DFT results

Formula & Symmetry & Case & observed & Method & Result \\
\hline
tetragonal Ba1 P4 Pd2 & I4/mmm & on the lattice of BaNi2P4 & - & hybrid DFT (HSE06) & electronic density of states near the Fermi level (within about 0.2 eV) 0.180 states/eV per atom \\
cubic KTaO₃ & - & started as P4mm & bulk modulus 230 GPa & DFT (LDA) & bulk modulus B 220 GPa \\
orthorhombic Rb2 S2 Te1 & Cmc2₁ & +1% biaxial strain in the (001) plane & - & DFT (PBEsol) & calculated band gap Eg 0.99 eV \\
orthorhombic Cs1 Cu1 Mg1 Se2 & Cmme & - & - & MS-B86bl & calculated band gap Eg 2.49 eV \\